Simulation summary

BeZnCdTe3 in Cc by r²SCAN => mean atomic volume 28.4 Å^3/atom
Zr3CuPd3Si2 in P-62m by SevenNet-l3i5 (machine-learned potential) => mean atomic volume 16.8 Å^3/atom
MgCd2ZnS4 in P3m1 by PET-OMAD-S (machine-learned potential) => mean atomic volume 22.8 Å^3/atom
Cs2Pd2PtSe4 in Fmmm by MACE-MPA-0 (machine-learned potential) => mean atomic volume 30.6 Å^3/atom